Computed values

1. indium gallium zinc oxide (space group No. 160), substitutional Sb impurity at the Ga site, ordered host, defect in charge state 0: hybrid DFT (HSE06) (remark: its small supercell probably lowers the symmetry) separation between antimony and its 4th closest neighboring oxygen atom 2.12 Å, k_stretch(Sb–O) for the 4th nearest O 5.5 eV/Å², separation between antimony and its 5th closest neighboring oxygen atom 2.13 Å, k_stretch(Sb–O) for the 5th nearest O 4.3 eV/Å²
2. α-gallia, substitutional Sb impurity at the Ga site, uncharged: DFT (r2SCAN) d(Sb–O) for the 3 closest O atoms 2.16 Å, stretching force constant between antimony and each of its 3 nearest oxygen atoms 4.6 eV/Å², 4th to 6th shortest Sb–O interatomic distance 2.25 Å, bond-stretching force constant k between Sb and its 4th through 6th closest O atoms 1.9 eV/Å²